Calculated properties

V2N (P-31m), B migration by the interstitial mechanism by r2SCAN+rVV10 on rescaled r2SCAN geometries (remark: not checked against measurements; the lowest interstitial has a host atom off its site, which may take a high barrier to reach; in the undisturbed crystal it would dissolve less, bind to vacancies more strongly and perhaps move faster) => diffusion barrier in the (001) plane without zero-point correction 2.40 eV, ZPE-corrected (001) in-plane migration barrier (ZPE from r2SCAN) 2.37 eV
tungsten carbide W$_2$C (P$\bar{3}$1m), F hopping between interstitial positions by PBEsol on rescaled r2SCAN geometries (remark: not checked against measurements; reaching this path from the most stable site may cost more) => diffusion barrier in the (001) plane without zero-point correction 1.04 eV, ZPE-corrected (001) in-plane migration barrier (ZPE from r2SCAN) 1.04 eV
WC (P-6m2), Br migration by the interstitial mechanism, at rest Br takes a site of C and pushes that atom out by r2SCAN+rVV10 on rescaled r2SCAN geometries (remark: not checked against measurements; the small cell strains the interstitial, raising its energy; the small cell strains the saddle, raising its energy; a lower path may have been missed) => diffusion barrier in the (001) plane without zero-point correction 6.43 eV, ZPE-corrected (001) in-plane migration barrier (ZPE from r2SCAN) 6.42 eV
titanium tantalum nitride TiTaN$_2$ (I4$_1$/amd), H hopping between interstitial positions by r2SCAN+rVV10 on rescaled r2SCAN geometries (remark: not checked against measurements; the real crystal is probably full of vacancies, unlike this ideal one; by separate channels that join only at a higher energy) => diffusion barrier in the (001) plane without zero-point correction 0.80 eV, ZPE-corrected (001) in-plane migration barrier (ZPE from r2SCAN) 0.69 eV